Simulation summary

r2SCAN+rVV10 predicts that ordered BaBr0.5Cl1.5 (P-4m2) has a Ba 5p orbital occupancy per atom of 6.0, an occupied Ba 5p band centre relative to the VBM of -10.65 eV, a Br 4p orbital occupancy per atom of 5.8, an occupied Br 4p band centre relative to the VBM of -0.84 eV, a Cl 3p orbital occupancy per atom of 5.8 and an occupied Cl 3p band centre relative to the VBM of -1.25 eV. r2SCAN+U predicts that NaCrW2O8 (P2/c) has a max. atomic-sphere spin moment m_s of 2.41 μB. DFT (r2SCAN) predicts that La4NiGa12 (Im-3m) has an unscreened free-electron (Drude) plasma energy of 3.58 eV, a lowest plasmon energy ħω_pl of 13.59 eV, a plasmonic figure of merit −ε′/ε″ at 633 nm of 0.39, a fraction of incident sunlight absorbed by an opaque specimen of 31 %, a visible light transmittance of a 10 nm film of 15 % and an avg. Im ε_inter for λ from 800 to 2500 nm of 56. r2SCAN+rVV10 gives RbPdPaS3 (Cmcm) an occupied Pa 5f band centre relative to the VBM of -1.81 eV, a S 3p orbital occupancy per atom of 4.5 and an occupied S 3p band centre relative to the VBM of -3.47 eV. r2SCAN+U predicts that Na2CuV2O4F6·2H2O (P2_1/c) has a mean Bader basin volume V_Bader of Na of 8.1 Å³, a mean Bader basin volume V_Bader of Cu of 9.1 Å³, a mean Bader basin volume V_Bader of V of 6.4 Å³, a mean Bader basin volume V_Bader of O of 15.0 Å³, a mean Bader basin volume V_Bader of H of 1.8 Å³ and a mean Bader basin volume V_Bader of F of 13.9 Å³. DFT (r2SCAN) gives Rb2IrF6 (P-3m1) a splitting between the top valence band and the next same-spin band of 0.00 eV. DFT (r2SCAN) predicts that BaCuAsF (P4/nmm) has a Ba 5d partial density of states at the Fermi level per eV per Ba atom of 0.13, a Cu 3d partial density of states at the Fermi level per eV per Cu atom of 0.30, an As 4s partial density of states at the Fermi level per eV per As atom of 0.013, an As 4p partial density of states at the Fermi level per eV per As atom of 0.84 and a F 2p partial density of states at the Fermi level per eV per F atom of 0.010. DFT (r2SCAN) gives ordered CuTe0.5Se0.25S0.25 (I-42m) a principal component of the electric field gradient at the selenium site of 7.50 ×10²¹ V/m², a quadrupole asymmetry parameter for selenium of 0.00, a principal component of the electric field gradient at the sulfur site of 2.05 ×10²¹ V/m², a quadrupole asymmetry parameter for sulfur of 0.00, a size of the S NMR quadrupolar coupling C_Q of 3.44 MHz and a S NQR frequency ν_NQR (highest line) of 1.72 MHz.